Computed values

According to B3LYP-D4/C-PCM, the second intermediate in the aqueous cleavage of the Si-O bond of Si(CH3)(OH)2-OSi(OH)3 (a cluster model of a low-k organosilicate) by HF with HCl (3 further explicit waters, etchant at 1 mol/L, its parts already together, associative path; at this point: adduct) has a Si(central)–O(leaving) bond length of 1.954 Å, a silicon–fluorine distance in the new bond of 1.683 Å and an angle of the new bond relative to the bond to the leaving group of 171 °. At the PBEsol level, randomly placed I atoms on Mo sites in Mo [Im-3m] (3.0 per 100 lattice sites) shows a DOS at EF of 0.61 states/(eV atom). According to optB86b-vdW on r2SCAN geometries, vacancy-assisted cobalt migration in CuAl2 [#140] (begun from Co on an Al site and an Al vacancy, lowest pair configuration with Co relocated to an Cu site) (remark: the same calculation in r2SCAN missed its lab check) has a diffusion activation energy at constant vacancy concentration of 0.64 eV. At the LAK ΔSCF on r2SCAN geometries level, an O atom (neighbours Zn at 1.89 Å (which has 5 O), Zn at 1.98 Å (2 O), Zn at 2.01 Å (5 O), In at 2.16 Å (6 O); 3.8 Å from the defect) at an O vacancy holding one H (charge -1; as H on metal; the missing O was bonded to 5 Zn; nearest metals Zn at 1.8 Å, Zn at 1.9 Å, Zn at 2.1 Å, Zn at 2.2 Å and Zn at 2.3 Å) in indium zinc oxide (amorphous, 1 In per 2 Zn) (remark: not checked against measurements; a learned potential made the glass; it may ionize in a larger cell; metals trap two of the electrons, and in HSE06 such forms are almost never as stable as charge +1; without the cell's charged background, about 0.2 eV higher per unit of positive charge) shows an O 1s core-level shift (CLS) from the mean O binding energy in the pristine film of -0.43 eV.